rhombohedral Au2GeSb in R-3m by hybrid DFT (HSE06) => DOS near E_F (about ±0.2 eV) 0.376 states/eV per atom, mean carrier speed at the Fermi energy 11.90 10⁵ m/s